formula, space group, case, functional, metastable transition level above valence band (+5/+4) [eV], metastable transition level above valence band (+4/+3) [eV], metastable transition level above valence band (+3/+2) [eV], metastable transition level above valence band (+2/+1) [eV], metastable transition level above valence band (+1/0) [eV]
monoclinic HfO2, P21/c, S on O's site next to Zr on Hf's site, r2SCAN, -0.25, 1.03, 0.25, 1.58, 0.87